the interstitial N2 molecule in InGaZnO4 (amorphous, low density, 5.53 g/cm³) (cavity-adjacent position occupied in the 0 charge state by molecular N2, both N atoms uncoordinated by metal, ε_F at the CBM, chemical potential taken from N2 gas) was studied in HSE06 (relaxed in HSE06) (remark: a learned potential made the glass; not checked against measurements; without dispersion; one site in one model), where its formation energy (charge 0) equals 0.63 eV.
Within optB88-vdW//rev-vdW-DF2, BCl on Ni(111) (remark: the same calculation in rev-vdW-DF2 missed its lab check) is found to have a formation energy (against BH3(g), HCl(g) and H2(g)) of -2.38 eV.